First-principles data

AgBaF₅ (P1̄), n-type conduction; HSE06 + spin-orbit coupling (remark: The electrons are so heavy that they may hop rather than move in bands, which the calculation assumes); thermoelectric power (TEP) at 900 K with doping of 1e+18 per cubic centimetre -839 μV/K; thermoelectric power (TEP) at 900 K with doping of 1e+19 per cubic centimetre -641 μV/K; thermoelectric power (TEP) at 900 K with doping of 1e+20 per cubic centimetre -442 μV/K; thermoelectric power (TEP) at 900 K with doping of 1e+21 per cubic centimetre -241 μV/K
baylissite (K₂Mg(CO₃)₂·4H₂O), holes in the valence band; r²SCAN + spin-orbit coupling (remark: The holes are so heavy that they may hop rather than move in bands, which the calculation assumes); thermoelectric power (TEP) at 900 K with doping of 1e+18 per cubic centimetre 856 μV/K; thermoelectric power (TEP) at 900 K with doping of 1e+19 per cubic centimetre 658 μV/K; thermoelectric power (TEP) at 900 K with doping of 1e+20 per cubic centimetre 459 μV/K; thermoelectric power (TEP) at 900 K with doping of 1e+21 per cubic centimetre 257 μV/K
ZnGeAs2 (P-4m2), holes; r²SCAN + spin-orbit coupling (remark: The undoped crystal's own electrons and holes change the coefficient by 10 μV/K or more up to 10²⁰ per cm³ at 300 K, up to 10²⁰ at 600 K and up to 10²⁰ at 900 K, and the second set's often at heavier doping and lower temperature too. Those values, of which some even have their sign reversed, hang on the overlap, and on giving electrons and holes the same relaxation time. r2SCAN can close a real gap); thermoelectric power (TEP) at 900 K with doping of 1e+18 per cubic centimetre -12 μV/K; thermoelectric power (TEP) at 900 K with doping of 1e+19 per cubic centimetre -6 μV/K; thermoelectric power (TEP) at 900 K with doping of 1e+20 per cubic centimetre 51 μV/K; thermoelectric power (TEP) at 900 K with doping of 1e+21 per cubic centimetre 101 μV/K
orthorhombic bismuth orthovanadate, holes in the valence band; HSE06 + spin-orbit coupling; thermoelectric power (TEP) at 900 K with doping of 1e+18 per cubic centimetre 780 μV/K; thermoelectric power (TEP) at 900 K with doping of 1e+19 per cubic centimetre 582 μV/K; thermoelectric power (TEP) at 900 K with doping of 1e+20 per cubic centimetre 384 μV/K; thermoelectric power (TEP) at 900 K with doping of 1e+21 per cubic centimetre 191 μV/K
CIPS (copper indium thiophosphate), n-type conduction; r²SCAN + spin-orbit coupling; thermoelectric power (TEP) at 900 K with doping of 1e+18 per cubic centimetre -539 μV/K; thermoelectric power (TEP) at 900 K with doping of 1e+19 per cubic centimetre -344 μV/K; thermoelectric power (TEP) at 900 K with doping of 1e+20 per cubic centimetre -171 μV/K; thermoelectric power (TEP) at 900 K with doping of 1e+21 per cubic centimetre -73 μV/K
GaAgTeS (Cc), holes in the valence band; HSE06 + spin-orbit coupling; thermoelectric power (TEP) at 900 K with doping of 1e+18 per cubic centimetre 657 μV/K; thermoelectric power (TEP) at 900 K with doping of 1e+19 per cubic centimetre 461 μV/K; thermoelectric power (TEP) at 900 K with doping of 1e+20 per cubic centimetre 279 μV/K; thermoelectric power (TEP) at 900 K with doping of 1e+21 per cubic centimetre 139 μV/K
SbAsO₄ (P2₁/m), n-type conduction; r²SCAN + spin-orbit coupling; thermoelectric power (TEP) at 900 K with doping of 1e+18 per cubic centimetre -770 μV/K; thermoelectric power (TEP) at 900 K with doping of 1e+19 per cubic centimetre -572 μV/K; thermoelectric power (TEP) at 900 K with doping of 1e+20 per cubic centimetre -375 μV/K; thermoelectric power (TEP) at 900 K with doping of 1e+21 per cubic centimetre -187 μV/K
Bi₃AsS₆ (Cmc2₁), holes in the valence band; HSE06 + spin-orbit coupling; thermoelectric power (TEP) at 900 K with doping of 1e+18 per cubic centimetre 729 μV/K; thermoelectric power (TEP) at 900 K with doping of 1e+19 per cubic centimetre 553 μV/K; thermoelectric power (TEP) at 900 K with doping of 1e+20 per cubic centimetre 355 μV/K; thermoelectric power (TEP) at 900 K with doping of 1e+21 per cubic centimetre 156 μV/K
GaSr₂SbO₆ (I4/m), holes in the valence band; r²SCAN + spin-orbit coupling; thermoelectric power (TEP) at 900 K with doping of 1e+18 per cubic centimetre 826 μV/K; thermoelectric power (TEP) at 900 K with doping of 1e+19 per cubic centimetre 627 μV/K; thermoelectric power (TEP) at 900 K with doping of 1e+20 per cubic centimetre 429 μV/K; thermoelectric power (TEP) at 900 K with doping of 1e+21 per cubic centimetre 231 μV/K
K4PbO4 (P-1), electrons; r²SCAN + spin-orbit coupling; thermoelectric power (TEP) at 900 K with doping of 1e+18 per cubic centimetre -566 μV/K; thermoelectric power (TEP) at 900 K with doping of 1e+19 per cubic centimetre -369 μV/K; thermoelectric power (TEP) at 900 K with doping of 1e+20 per cubic centimetre -182 μV/K; thermoelectric power (TEP) at 900 K with doping of 1e+21 per cubic centimetre -43 μV/K
Sn₃As₂S₆ (P3̄), holes in the valence band; r²SCAN + spin-orbit coupling (remark: The undoped crystal's own electrons and holes change the coefficient by 10 μV/K or more up to 10¹⁸ per cm³ at 600 K and up to 10¹⁹ at 900 K, and the second set's often at heavier doping and lower temperature too. Those values hang on the gap, and on giving electrons and holes the same relaxation time. r2SCAN usually makes a gap too narrow. HSE06 gives these bands a gap of 0.76 eV); thermoelectric power (TEP) at 900 K with doping of 1e+18 per cubic centimetre 102 μV/K; thermoelectric power (TEP) at 900 K with doping of 1e+19 per cubic centimetre 199 μV/K; thermoelectric power (TEP) at 900 K with doping of 1e+20 per cubic centimetre 110 μV/K
Zn3Sb4O6F6 (I-43m), electrons; r²SCAN + spin-orbit coupling; thermoelectric power (TEP) at 900 K with doping of 1e+18 per cubic centimetre -628 μV/K; thermoelectric power (TEP) at 900 K with doping of 1e+19 per cubic centimetre -430 μV/K; thermoelectric power (TEP) at 900 K with doping of 1e+20 per cubic centimetre -238 μV/K; thermoelectric power (TEP) at 900 K with doping of 1e+21 per cubic centimetre -83 μV/K
Ti₂Pb₃O₇ (I4/mmm), n-type conduction; r²SCAN + spin-orbit coupling; thermoelectric power (TEP) at 900 K with doping of 1e+18 per cubic centimetre -670 μV/K; thermoelectric power (TEP) at 900 K with doping of 1e+19 per cubic centimetre -471 μV/K; thermoelectric power (TEP) at 900 K with doping of 1e+20 per cubic centimetre -274 μV/K; thermoelectric power (TEP) at 900 K with doping of 1e+21 per cubic centimetre -99 μV/K
La3AuO6 (P2/m), holes; r²SCAN + spin-orbit coupling; thermoelectric power (TEP) at 900 K with doping of 1e+18 per cubic centimetre 775 μV/K; thermoelectric power (TEP) at 900 K with doping of 1e+19 per cubic centimetre 576 μV/K; thermoelectric power (TEP) at 900 K with doping of 1e+20 per cubic centimetre 378 μV/K; thermoelectric power (TEP) at 900 K with doping of 1e+21 per cubic centimetre 181 μV/K
h-boron nitride (P6₃/mmc), holes in the valence band; HSE06 + spin-orbit coupling; thermoelectric power (TEP) at 900 K with doping of 1e+18 per cubic centimetre 800 μV/K; thermoelectric power (TEP) at 900 K with doping of 1e+19 per cubic centimetre 601 μV/K; thermoelectric power (TEP) at 900 K with doping of 1e+20 per cubic centimetre 403 μV/K; thermoelectric power (TEP) at 900 K with doping of 1e+21 per cubic centimetre 205 μV/K
PtS₄F (P1̄), holes in the valence band; r²SCAN + spin-orbit coupling; thermoelectric power (TEP) at 900 K with doping of 1e+18 per cubic centimetre 745 μV/K; thermoelectric power (TEP) at 900 K with doping of 1e+19 per cubic centimetre 547 μV/K; thermoelectric power (TEP) at 900 K with doping of 1e+20 per cubic centimetre 350 μV/K; thermoelectric power (TEP) at 900 K with doping of 1e+21 per cubic centimetre 165 μV/K
Sn₂BaS₃ (P2₁/m), holes in the valence band; r²SCAN + spin-orbit coupling; thermoelectric power (TEP) at 900 K with doping of 1e+18 per cubic centimetre 608 μV/K; thermoelectric power (TEP) at 900 K with doping of 1e+19 per cubic centimetre 410 μV/K; thermoelectric power (TEP) at 900 K with doping of 1e+20 per cubic centimetre 217 μV/K; thermoelectric power (TEP) at 900 K with doping of 1e+21 per cubic centimetre 54 μV/K
beta-sodium metaaluminate, n-type conduction; HSE06 + spin-orbit coupling; thermoelectric power (TEP) at 900 K with doping of 1e+18 per cubic centimetre -530 μV/K; thermoelectric power (TEP) at 900 K with doping of 1e+19 per cubic centimetre -333 μV/K; thermoelectric power (TEP) at 900 K with doping of 1e+20 per cubic centimetre -152 μV/K
ZrCuKS₃ (Cmcm), n-type conduction; HSE06 + spin-orbit coupling; thermoelectric power (TEP) at 900 K with doping of 1e+18 per cubic centimetre -723 μV/K; thermoelectric power (TEP) at 900 K with doping of 1e+19 per cubic centimetre -526 μV/K; thermoelectric power (TEP) at 900 K with doping of 1e+20 per cubic centimetre -328 μV/K; thermoelectric power (TEP) at 900 K with doping of 1e+21 per cubic centimetre -130 μV/K
Mg6Bi2AsN (Fm-3m), electrons; HSE06 + spin-orbit coupling; thermoelectric power (TEP) at 900 K with doping of 1e+18 per cubic centimetre -235 μV/K; thermoelectric power (TEP) at 900 K with doping of 1e+19 per cubic centimetre -260 μV/K; thermoelectric power (TEP) at 900 K with doping of 1e+20 per cubic centimetre -186 μV/K
ScAgSrSe₃ (P2₁/m), n-type conduction; HSE06 + spin-orbit coupling; thermoelectric power (TEP) at 900 K with doping of 1e+18 per cubic centimetre -580 μV/K; thermoelectric power (TEP) at 900 K with doping of 1e+19 per cubic centimetre -382 μV/K; thermoelectric power (TEP) at 900 K with doping of 1e+20 per cubic centimetre -192 μV/K; thermoelectric power (TEP) at 900 K with doping of 1e+21 per cubic centimetre -52 μV/K
AlNaSe₂ (I4/mcm), n-type conduction; r²SCAN + spin-orbit coupling; thermoelectric power (TEP) at 900 K with doping of 1e+18 per cubic centimetre -446 μV/K; thermoelectric power (TEP) at 900 K with doping of 1e+19 per cubic centimetre -254 μV/K; thermoelectric power (TEP) at 900 K with doping of 1e+20 per cubic centimetre -108 μV/K
calcium hafnium sulfide (CaHfS₃) (Pnma), holes in the valence band; HSE06 + spin-orbit coupling; thermoelectric power (TEP) at 900 K with doping of 1e+18 per cubic centimetre 638 μV/K; thermoelectric power (TEP) at 900 K with doping of 1e+19 per cubic centimetre 441 μV/K; thermoelectric power (TEP) at 900 K with doping of 1e+20 per cubic centimetre 259 μV/K; thermoelectric power (TEP) at 900 K with doping of 1e+21 per cubic centimetre 125 μV/K
magnesium sulphide (MgS) (R3m), holes in the valence band; r²SCAN + spin-orbit coupling; thermoelectric power (TEP) at 900 K with doping of 1e+18 per cubic centimetre 816 μV/K; thermoelectric power (TEP) at 900 K with doping of 1e+19 per cubic centimetre 618 μV/K; thermoelectric power (TEP) at 900 K with doping of 1e+20 per cubic centimetre 421 μV/K; thermoelectric power (TEP) at 900 K with doping of 1e+21 per cubic centimetre 236 μV/K